Computed values

* sapphire (aluminum oxide), cadmium on the aluminum site (Cd_Al), charge -1: r²SCAN (remark: such values missed their lab check, which had only other elements) initial-state Al 2p core-level binding-energy shift relative to the perfect crystal (single atom 2.9 Å from the defect center, lower value of the 2 inequivalent sites at that distance) -0.61 eV, aluminum 2p initial-state chemical shift in binding energy, referenced to the perfect lattice and averaged over the 3 atoms in the higher-valued of 2 distinct sets lying 2.9 Å from the centre of the defect -0.44 eV, Al 2p binding-energy shift from the defect-free crystal in the initial-state approximation (average of 3 atoms 3.1 Å from the defect center) -0.44 eV
* w-aluminum nitride, oxygen-silicon pair (O_N–Si_Al), charge 0: r²SCAN (remark: such values missed their lab check, which had only other elements) Al 2p binding-energy shift from the defect-free crystal in the initial-state approximation (average of 2 atoms 5.2 Å from the defect center) -0.24 eV
* zinc-blende aluminum arsenide (F-43m, #216), vacant arsenic site (Va_As), charge +1: r²SCAN (remark: such values missed their lab check, which had only other elements) Al 2p binding-energy shift from the defect-free crystal in the initial-state approximation (average of 4 atoms 2.4 Å from the defect center) 0.81 eV